{"formula": "wurtzite gallium(III) nitride", "sg": "P63mc, No. 186", "case": "arsenic–scandium defect pair (As_N–Sc_Ga), charge +2, spin 1, about Cs symmetry, nucleus: Ga with 4 N at 1.95 to 1.96 Å, 3.51 Å from the atom with the most spin", "xc": "PBEsol on HSE06 geometries", "remark": "the isotropic part lacks core polarization", "⁶⁹Ga isotropic hyperfine coupling [MHz]": -10.1, "⁶⁹Ga anisotropic hyperfine parameter b (A∥ = a + 2b) [MHz]": -0.54}
{"formula": "zinc-blende gallium(III) arsenide", "case": "gallium–sulfur defect pair (Ga_As–S_As), charge 0, spin 1/2, about C1 symmetry, nucleus: Ga with 3 As at 2.44 to 2.48 Å and 1 Ga at 2.52 Å, 2.52 Å from the atom with the most spin", "xc": "r2SCAN on HSE06 geometries", "remark": "sensitive to the k-mesh; the isotropic part lacks core polarization; in a test radical the isotropic part was over 25% off the all-electron value", "⁶⁹Ga isotropic hyperfine coupling [MHz]": 388, "⁶⁹Ga anisotropic hyperfine parameter b (A∥ = a + 2b) [MHz]": 61.4}
{"formula": "monoclinic gallia", "case": "silicon–zinc defect pair (Si_Ga–Zn_Ga), charge +1, spin 1/2, on the Ga site with 4 O at a mean 1.84 Å and the Ga site with 4 O at a mean 1.84 Å, about C1 symmetry, nucleus: Ga with 4 O at 1.81 to 1.91 Å, 1.91 Å from the atom with the most spin", "xc": "hybrid DFT (HSE06)", "remark": "the isotropic part lacks core polarization", "⁶⁹Ga isotropic hyperfine coupling [MHz]": -66.8, "⁶⁹Ga anisotropic hyperfine parameter b (A∥ = a + 2b) [MHz]": -0.98}